crystal  symmetry  case  theory  remark  result  observed
rubidium strontium oxide (Rb2SrO2)  P-3m1, trigonal  -  WC  doubtful: it includes the strain energy of another functional's geometry  energy of formation -1.66 eV per atom  -
ordered Cd0.5Mg0.5Se  P4/mmm, tetragonal  -  SevenNet-l3i5 (machine-learned potential)  -  lowest optical phonon at the zone centre (negative if imaginary) 44.63 cm⁻¹  -
B19 TiPt  Pmma  +3.38% shear strain between [100] and [010]  MEAM (force field)  -  energy relative to the unstrained cell 4.700 meV/atom; shear stress 2.810 GPa  -
PbCd2ZnSe4  Pm  +2.4% biaxial strain in the (001) plane  DD-RSH-CAM  -  calculated smallest direct gap 2.278 eV  -
Ag3NiAl4 intermetallic  P4/mmm, tetragonal  -  r²SCAN+rVV10  -  density of states within about 0.2 eV of the Fermi level 0.294 states/eV per atom  -
zirconium hafnium nitride (Zr2HfN)  Immm, orthorhombic  -  PET-MAD-S 1.6 (machine-learned potential)  -  bulk modulus 109 GPa  -
Ti2VSi2Ge  Cmmm  -  r²SCAN+rVV10  -  energy of formation -0.45 eV per atom  -
hafnium indium carbide  R-3m, rhombohedral  -  r²SCAN+rVV10  -  energy of formation -0.83 eV per atom  -
Ag2Zn2AlGaTe6  P1, triclinic  -  DFT-HSE06  -  lattice constant a 7.624 Å; lattice constant b 7.625 Å; lattice constant c 7.685 Å; density 5.523 g/cm³; mean distance to the nearest neighbour 2.646 Å; shortest distance from Al to its first shell of neighbours 2.576 Å  -
copper zinc arsenide (CuZnAs)  P63mc, hexagonal  -  DFT-HSE06  -  energy of formation -0.16 eV per atom  -
Be5Ti intermetallic  P6/mmm, hexagonal  using the Be5Hf cell parameters  DFT-PBEsol  -  resistivity times mean free path, ρλ (along c) 19.71 10⁻¹⁶ Ω m²  -
Hg3S2Se  R3m, rhombohedral  -  PET-OMat-S (machine-learned potential)  -  elastic constant C44 13.84 GPa; Poisson's ratio (Hill average) 0.341; longitudinal speed of sound in a polycrystal 3.030 km/s; transverse speed of sound in a polycrystal 1.487 km/s; elastic Debye temperature 163.2 K  -
ordered K1.5Li0.5O  Ibam, orthorhombic  -  DFT-r2SCAN  -  volume 19.6 Å³ per atom  -
V2MoRu intermetallic  P4/mmm, tetragonal  -  RPA@r²SCAN  -  energy of formation -0.29 eV per atom  -
lithium cadmium aluminum oxide (LiCd2AlO4)  I-42m, tetragonal  -  DFT-PBEsol  -  lowest optical phonon at the zone centre (negative if imaginary) 108.5 cm⁻¹; mean electronic relative permittivity 4.146; long-wavelength refractive index (mean over directions) 2.036  -
magnesium cadmium mercury selenide (MgCd3HgSe5)  R3m, rhombohedral  -  DFT-PBEsol  -  calculated band gap 0.20 eV  -
In4Al2As3Sb3  P3m1  -  DFT-r2SCAN  without LO-TO splitting  top optical phonon 344 cm⁻¹  -
gallium(II) selenide  P63/mmc, hexagonal  initialized in the NiAs-type phase  rev-vdW-DF2  -  energy of formation -0.38 eV per atom  GaSe (phase not stated): formation enthalpy -161.2 kJ/mol
ordered Ta0.8Nb0.2  R-3m, rhombohedral  -  HSE03  -  lowest optical phonon at the zone centre (negative if imaginary) 100.7 cm⁻¹  -
Sc2RuPd intermetallic  P4/mmm, tetragonal  -  DFT-PBEsol  -  density of states within about 0.2 eV of the Fermi level 0.307 states/eV per atom; shear modulus (Hill average) 62.61 GPa; Young's modulus (Hill average) 163.7 GPa; elastic constant C11 245.5 GPa; elastic constant C12 92.46 GPa; elastic constant C13 92.44 GPa  -
wurtzite boron nitride  -  under uniaxial strain of -4.5% in the [11-20] direction, other dimensions fixed  PET-OMat-S (machine-learned potential)  -  energy relative to the unstrained cell 36.92 meV/atom; uniaxial stress, positive in tension -46.62 GPa  -
tungsten germanide (W2Ge3)  I4/mmm, tetragonal  -  r²SCAN+SOC  -  volume 15.1 Å³ per atom  -
InGaSe2Te  Cm, monoclinic  -  optPBE-vdW  -  volume 29.6 Å³ per atom  -
magnesium cadmium zinc telluride (MgCd5ZnTe7)  R3m, rhombohedral  -  DFT-PBEsol  -  lowest optical phonon at the zone centre (negative if imaginary) 16.43 cm⁻¹  -